First-principles data

Hf grain-boundary diffusion in fcc Rh along the Σ5 (310)[001] symmetric tilt boundary | DFT-r2SCAN (remark: this method missed its lab check) | migration energy of the Hf–vacancy pair on Rh sites along [001] 1.35 eV | migration energy of the Hf–vacancy pair on Rh sites along [1-30] 1.52 eV | diffusion barrier of the Hf interstitial or interstitialcy along [001] 1.42 eV